{"formula": "ZnCu2SiS4(110) surface", "sg": "No. 63", "xc": "r²SCAN", "ionisation energy [eV]": 5.08}
{"formula": "Si6P2S9", "sg": "No. 215", "xc": "HSE", "formation energy from the elements [eV per atom]": -0.59}
{"formula": "Ni23ReSi8", "sg": "No. 123", "xc": "r²SCAN", "formation energy from the elements [eV per atom]": -0.39}
{"formula": "GaIn5TlO9F3", "sg": "No. 1", "xc": "HSE", "calculated E_g [eV]": 2.47}